Simulation summary

Crystal & Space group & System & Functional & Remark & Electron work function [eV] \\
\hline
CoMn2V & Fm-3m, #225 & (110) face, 6.0-Å-thick slab & r2SCAN & doubtful & 4.5 \\
Au2Ca4Sr & - & (001) thin film, film thickness ~8 Å, plane indexed on the ordered lattice & r2SCAN & - & 2.6 \\
AgHfZn & - & (10-10) thin film, slab thickness of about 13 Å, indexed in the ordered cell, Ag atoms nearest the surface replaced with Cu & r2SCAN & - & 4.2 \\
CoSe & - & Te_Se in a sheet, site fraction 1/18 & HSE06 & doubtful: the cells may differ in a second way, such as a distortion that only some of them made, so their differences needn't come from the stated change & 4.6 \\
FeRuScTa & F-43m, #216 & (110) face, 8.7-Å-thick slab & PBEsol & - & 4.3 \\
CuMgZr4 & P4/mmm, #123 & (101) face, 12.1-Å-thick slab & TM & - & 3.3 \\
HfScSn & P4/nmm, #129 & (100) face, 10.5-Å-thick slab & rev-vdW-DF2 & - & 3.9 \\
mu-Fe7W6 & - & (10-11) face, 4.0-Å-thick slab & r2SCAN & doubtful & 4.4 \\
Ge2Y3 & P4/mbm, #127 & (100) face, 3.8-Å-thick slab & HISS & - & 3.2 \\
Fe4Pd3Pt2 & C2/m, #12 & (100) face, 16.0-Å-thick slab & HSE12s & - & 4.2 \\
CuIn4Y5 & P4/mmm, #123 & (110) face, 4.9-Å-thick slab & r2SCAN & - & 3.2 \\
GeVZr & I4/mmm, #139 & (001) face, 14.4-Å-thick slab & r2SCAN & - & 3.0 \\
Ta2CN & P-6m2 & (11-20) surface, 4.5 Å film & r²SCAN+SOC & - & 4.2 \\
AgCaLaMg & P4mm, #99 & (110) face, 10.6-Å-thick slab & r²SCAN+SOC & - & 3.0 \\
CN3Nb3W & P3m1, #156 & (11-20) face, 4.4-Å-thick slab & HSE12s & - & 4.0 \\
NiRu2Sc3Sn3 & - & (10-10) thin film, slab thickness of about 13 Å, indexed in the ordered cell, Sc atoms nearest the surface replaced with Hf & LDA & - & 4.4 \\